{"formula": "ordered Cd₀.₅Zn₀.₅Se(112̄0) slab", "sg": "R3m", "case": "CdZnSe₂-terminated, with CdZnSe₂ beneath, from the bulk band edges", "xc": "r2SCAN+rVV10", "ionization energy [eV]": 5.8}
{"formula": "ordered Mg₀.₁₂₅Zn₀.₈₇₅O(213̄0) slab", "sg": "P3m1", "case": "Zn₂O₂-terminated, with Zn₂O₂ and Zn₂O₂ beneath, from the bulk band edges", "xc": "r²SCAN", "ionization energy [eV]": 6.3}
{"formula": "cryolite-type ScNa₃F₆(101̄) slab", "case": "F-terminated, with F beneath, from the bulk band edges", "xc": "HSE", "ionization energy [eV]": 9.8}
{"formula": "La2MgTe4", "sg": "I-42d", "case": "(101) surface, ending in half a plane of La over Te, from the bulk band edges", "xc": "r2SCAN+rVV10", "ionization energy [eV]": 4.5}
{"formula": "Fe₇Ca₂O₁₁(001) slab", "sg": "C2/m", "case": "CaO-terminated, with O and Fe beneath, from the bulk band edges", "xc": "r²SCAN", "ionization energy [eV]": 2.5}
{"formula": "ordered Sr₁.₅Ca₀.₅Ge(011) slab", "sg": "Ibam", "case": "Ge-terminated, with Sr beneath, from the bulk band edges", "xc": "r²SCAN", "ionization energy [eV]": 3.4}
{"formula": "InMgBr₃(001) slab", "sg": "Pnma", "case": "Br-terminated, with In beneath, from the bulk band edges", "xc": "r2SCAN+rVV10", "ionization energy [eV]": 5.7}
{"formula": "columbite-type V₂ZnO₆(010) slab", "case": "terminated by 2 O, with 4 O beneath, from the bulk band edges", "xc": "HSE", "ionization energy [eV]": 9.4}